Computed values

compound	system	functional	remark	lower limit of log10 of the uptake rate on TiSi2(001) over that on SiO2 (250 °C)	lower limit of log10 of the uptake rate on TiSi2(001) over that on SiO2 (350 °C)	upper limit of log10 of the uptake rate on TiSi2(001) over that on SiO2 (250 °C)	upper limit of log10 of the uptake rate on TiSi2(001) over that on SiO2 (350 °C)
bare C54-TiSi2(001) versus amorphous SiO2 with 4.1 OH per nm²	initial uptake of tricarbonyl(trimethylenemethane)ruthenium after the inhibitor pyridine (100 Pa; a layer with a one-molecule gap in each cell wherever it stays), precursor at 10 Pa	transition-state theory on r²SCAN+rVV10 (no better than guessing on published processes)	this method missed its lab check on sticking probabilities; first steps on ideal surfaces, not a film's selectivity; one patch of a glass that a learned potential made; the limits are for a further step that takes 1 s or no time; the reference surface relaxed to a lower form; the slab has a lower form; this approach missed its lab check on selectivity; uptake on TiSi2(001) is rough	-12.4	-10.5	-10.9	-7.2